First-principles data

underdense amorphous InGaZnO<sub>4</sub> of density 5.53 g/cm³, Ga atom (bonded to 5 O at 1.83 to 2.11 Å), pristine, quenched model 2 by r2SCAN (remark: such values missed their lab check; a learned potential made the glass) → ⁷¹Ga NMR quadrupolar coupling parameter C_Q 21.2 MHz, EFG asymmetry parameter η 0.65
am-Ga<sub>2</sub>O<sub>3</sub>, Ga atom (bonded to 4 O; 3.43 Å from the defect) (the lower in coupling of 2 such) at an O vacancy holding one H (charge -1; as H on metal; the missing O was bonded to 4 Ga; nearest metals Ga at 1.2 Å, Ga at 1.5 Å, Ga at 3.2 Å, Ga at 3.4 Å and Ga at 3.4 Å) by HSE06 on r²SCAN geometries (remark: such values missed their lab check; a learned potential made the glass; metals trap two of the electrons, and in HSE06 such forms are almost never as stable as charge +1) → ⁷¹Ga NMR quadrupolar coupling parameter C_Q -26.7 MHz